Computed values

Formula & Symmetry & Method & Shear modulus [GPa] & Elastic modulus [GPa] \\
\hline
SrPt2Ge2 & P21/c & DFT-r2SCAN & 40 & 107 \\